Q: What does MACE-MPA-0 (machine-learned potential) give for AlIn3P2Sb2 [P-4m2, #115]?
A: The formation energy is -0.21 eV per atom.

Q: What does r²SCAN+D3(BJ) give for Y5O7 [C2/m, #12] (remark: doubtful: it includes the strain energy of another functional's geometry)?
A: The formation energy is -3.73 eV per atom.

Q: What does HSE06 give for HfAgBaNaS4 [I-4, #82]?
A: The formation energy is -1.48 eV per atom.

Task: estimate the PBEsol result for Pb7S5Se2 [R-3m, #166].
Answer: formation energy -0.55 eV per atom

Task: estimate the PET-OMat-S (machine-learned potential) result for CuAl2-type NiTa2 [I4/mcm, #140].
Answer: formation energy -0.24 eV per atom

Task: estimate the PBEsol result for Ca2MoO5 [C2].
Answer: formation energy -2.64 eV per atom

Q: What does HSE06 give for PdNb [P4/nmm, #129]?
A: The formation energy is -0.40 eV per atom.

Task: estimate the PBEsol result for Al3IrCu2 [P4/mmm, #123].
Answer: formation energy -0.43 eV per atom

Q: What does HSE06 give for Ni5Al [Cmmm, #65] (remark: doubtful: it includes the strain energy of another functional's geometry)?
A: The formation energy is -0.31 eV per atom.

Q: What does HSE06 give for ZnCaGe [P6_3/mmc, #194]?
A: The formation energy is -0.56 eV per atom.

Q: What does HSE06 give for Sn2Cd4STe5 [P3m1, #156] (remark: doubtful: it includes the strain energy of another functional's geometry)?
A: The formation energy is -0.35 eV per atom.

Q: What does MACE-MPA-0 (machine-learned potential) give for Ag3Ca2BaO6 [C2/m, #12]?
A: The formation energy is -1.55 eV per atom.

Task: estimate the LDA result for LiB3S5 [P1, #1] (remark: doubtful: it includes the strain energy of another functional's geometry).
Answer: formation energy -0.63 eV per atom

Q: What does SevenNet-0 (machine-learned potential) give for Ga2PdCaGe [I4mm, #107]?
A: The formation energy is -0.60 eV per atom.

Task: estimate the LDA result for Ru2SrGeAs [Cm, #8] (remark: doubtful: it includes the strain energy of another functional's geometry).
Answer: formation energy -0.60 eV per atom

Q: What does r²SCAN give for Nb3ZrSi2 [Fmm2, #42]?
A: The formation energy is -0.67 eV per atom.

Q: What does optB86b-vdW give for AsSb2S4 [R-3m, #166] (remark: doubtful: it includes the strain energy of another functional's geometry)?
A: The formation energy is -0.22 eV per atom.

Q: What does PBEsol give for Zr4Ga3Al [Pmm2]?
A: The formation energy is -0.62 eV per atom.

Q: What does r²SCAN give for Cr3Zr4C2N5 [R3m, #160]?
A: The formation energy is -1.16 eV per atom.

Task: estimate the PBEsol result for Sn2CdSe3 [Immm, #71].
Answer: formation energy -0.44 eV per atom

Task: estimate the PET-OMat-S (machine-learned potential) result for Co4Pd4Si3Ge [Pm, #6].
Answer: formation energy -0.38 eV per atom

Q: What does PBEsol give for SnBaSb2O8 [C2/m, #12]?
A: The formation energy is -1.68 eV per atom.

Task: estimate the r²SCAN result for Al5Sb3Te3 [Pmm2, #25].
Answer: formation energy -0.38 eV per atom

Task: estimate the r²SCAN result for InAl3P3Sb [Pmm2].
Answer: formation energy -0.48 eV per atom

Q: What does r²SCAN+rVV10 give for PbGe2Si5 [Pmm2, #25]?
A: The formation energy is 0.18 eV per atom.

Task: estimate the PET-MAD-S 1.6+D3(BJ) (machine-learned potential) result for Sn9Ge3Si8 [C2].
Answer: formation energy 0.12 eV per atom

Q: What does LDA give for NiMnCeGe2 [I-4m2, #119] (remark: doubtful: it includes the strain energy of another functional's geometry)?
A: The formation energy is -0.48 eV per atom.

Task: estimate the PBEsol result for Ba4CuAgSb2O8 [I4/mmm].
Answer: formation energy -1.66 eV per atom

Task: estimate the PBEsol result for Ga2SrAsPO7 [R3, #146].
Answer: formation energy -2.01 eV per atom

Q: What does r²SCAN give for Hg2Pb2SSe3 [P3m1, #156]?
A: The formation energy is -0.31 eV per atom.

Task: estimate the MACE-MPA-0 (machine-learned potential) result for YSc3O6 [R-3].
Answer: formation energy -3.59 eV per atom

Q: What does rMS-RPBEl give for Zn2Si2PSb2As [P1, #1] (P1 ordered phase, 50% dissimilar pairs) (remark: doubtful: it includes the strain energy of another functional's geometry)?
A: The formation energy is -0.04 eV per atom.